Simulation summary

## ZnC4O4 (zinc squarate) in C2/m
G0W0 from r²SCAN results
theoretical excess of the least direct gap over the band gap by G0W0, before the exciton: 0.62 eV

## CsCuCd2Se3 in Ama2
G0W0 from r²SCAN results
theoretical excess of the least direct gap over the band gap by G0W0, before the exciton: 0.00 eV